Calculated properties

r2SCAN+rVV10 with HSE06 band edges run on P-421m BaTe3(001) on P4/nmm Bi2OS2(001) finished: VBO (BaTe₃ relative to Bi₂OS₂) = -0.86 eV, CBO (BaTe₃ relative to Bi₂OS₂) = -0.15 eV
DFT (r2SCAN) run on wilkmanite (Ni₃Se₄) finished: Curie–Weiss θ = -249 K, spin wave stiffness D = 4900 meV Å², exchange stiffness = 6.8 pJ/m
r2SCAN with HSE06 band edges run on Sr₂InTaO₆ in I4/m, Mg_In center, at the chemical potential limit most favorable to the defect (remark: further charges may be stable; The perfect crystal gains by a distortion that a defect or a carrier set off in another calculation, so it is probably unstable at 0 K, and these numbers are for the undistorted form) finished: ΔEf(q = 0) with the Fermi energy at the VBM = 1.35 eV
r2SCAN+rVV10 run on C21H30AuF6Sb in R3, 197Au Mössbauer spectrum finished: QS(Au) = 5.39 mm/s, zz component of the Au electric-field-gradient tensor in its principal axis system = 50.8 ×10²¹ V/m², Au quadrupolar asymmetry parameter ηQ = 0.00